Crystal; Space group; Case; Functional; Result; expt.
double perovskite Ca2FeMoO6; -; -; r2SCAN+U; density 4.73 g/cc; -
Sr2Ru3O10; #12; -; r2SCAN+rVV10; "density 5.44 g/cc; ΔE vs. competing phases 77 meV per atom; atomization energy per atom 5.18 eV/atom"; -
CaPtCu; #74; -; r2SCAN+rVV10; "density 9.60 g/cc; ΔE vs. competing phases -18 meV per atom; atomization energy per atom 4.83 eV/atom; total density of states (TDOS) at EF 0.26 per eV per atom"; -
Y5Hf3N8; #166; -; r2SCAN+rVV10; "density 8.60 g/cc; ΔE vs. competing phases 7 meV per atom; atomization energy per atom 7.06 eV/atom; total density of states (TDOS) at EF 0.20 per eV per atom"; -
MnFe3Al2; Cmmm; -; DFT-r2SCAN; "density 6.04 g/cc; ΔE vs. competing phases 66 meV per atom; atomization energy per atom 4.23 eV/atom; total density of states (TDOS) at EF 0.47 per eV per atom"; -
InNbO4; P2/c; -; DFT-r2SCAN; "density 6.22 g/cc; ΔE vs. competing phases -54 meV per atom; atomization energy per atom 5.85 eV/atom"; -
CsSnSe3; #2; -; r2SCAN+rVV10; "density 4.80 g/cc; ΔE vs. competing phases -15 meV per atom; atomization energy per atom 3.29 eV/atom"; density = 4.762 g/cm³ (triclinic, single crystal, X-ray density)
Zr6C2O; #58; -; DFT-r2SCAN; "density 6.48 g/cc; ΔE vs. competing phases 69 meV per atom; atomization energy per atom 6.90 eV/atom; total density of states (TDOS) at EF 0.68 per eV per atom"; -
wolframite-type MgWO4; P2/c; -; r2SCAN+U; density 6.89 g/cc; density = 6.89 g/cm³
La2AgN; #63; -; r2SCANh; "density 7.27 g/cc; ΔE vs. competing phases 32 meV per atom"; -
KLaO2; R-3m; -; DFT-r2SCAN; "density 4.69 g/cc; ΔE vs. competing phases -112 meV per atom; atomization energy per atom 5.48 eV/atom"; density = 4.72 g/cm³ (α-NaFeO2 type, X-ray density)
La2WN3; #71; -; DFT-r2SCAN; "density 8.78 g/cc; ΔE vs. competing phases 54 meV per atom; atomization energy per atom 6.33 eV/atom; total density of states (TDOS) at EF 0.38 per eV per atom"; -
half-Heusler TiRhSn; -; -; DFT-r2SCAN; "density 7.71 g/cc; ΔE vs. competing phases 70 meV per atom; atomization energy per atom 5.07 eV/atom; total density of states (TDOS) at EF 0.87 per eV per atom"; -
Pt2ZnIn2; #164; -; DFT-r2SCAN; "density 12.25 g/cc; ΔE vs. competing phases 30 meV per atom; atomization energy per atom 4.11 eV/atom; total density of states (TDOS) at EF 0.28 per eV per atom"; -
BaHo8Cu8Pb7; #42; spin-unpolarized; DFT-r2SCAN; "density 10.40 g/cc; total density of states (TDOS) at EF 0.444 per eV per atom"; -
Zr7Pd16Ga8Pb; #225; -; DFT-r2SCAN; "density 9.65 g/cc; ΔE vs. competing phases 86 meV per atom; atomization energy per atom 4.76 eV/atom; total density of states (TDOS) at EF 0.61 per eV per atom"; -